model native oxide of W: a-WO3, 4.1 OH nm⁻², bis(ethylcyclopentadienyl)ruthenium adsorbed, 1.46 nm² periodic slab model
functional: r2SCAN+rVV10
remark: one patch of a glass that a learned potential made
adsorption-induced dipole moment per cell, positive if its positive end points away from the surface: 0.42 e Å
zero-point energy correction to the adsorption energy: 0.04 eV
entropy of adsorption in the harmonic approximation at 250 °C and 1 bar: -190 J/(mol K)